DFT results

amorphous gallium-zinc oxide (5:1 Ga:Zn), O atom (neighbours Ga at 1.91 Å (which has 4 O), Ga at 1.93 Å (4 O), Ga at 2.00 Å (4 O); 2.1 Å from the defect) at an O vacancy (charge +2; the missing O was bonded to 3 Ga; nearest metals Ga at 1.9 Å, Ga at 2.8 Å, Ga at 2.9 Å, Ga at 3.1 Å and Ga at 3.6 Å) by r2SCAN with a full core hole (remark: such values missed their lab check; a learned potential made the glass; includes a lasting rearrangement of the glass) → oxygen K-edge absorption threshold shift ΔE relative to the same atom in the absence of the defect 1.15 eV, O K-edge XANES centroid shift (same atom, with defect minus without) -0.07 eV
amorphous multicomponent oxide with In, Ga and Zn cations in a mole ratio of 2:1:3, O atom (neighbours Ga at 1.88 Å (which has 5 O), Zn at 2.02 Å (5 O), In at 2.21 Å (6 O), In at 2.38 Å (4 O); 3.44 Å from the defect) at an O vacancy (charge 0; the missing O was bonded to 1 In, 1 Ga and 2 Zn; nearest metals Zn at 1.7 Å, In at 1.7 Å, Ga at 2.0 Å, Zn at 2.4 Å and Zn at 3.5 Å) by r2SCAN with half a core hole (remark: such values missed their lab check; a learned potential made the glass; it may ionize in a larger cell; includes a lasting rearrangement of the glass) → oxygen K-edge absorption threshold shift ΔE relative to the same atom in the absence of the defect -0.51 eV, O K-edge XANES centroid shift (same atom, with defect minus without) -0.21 eV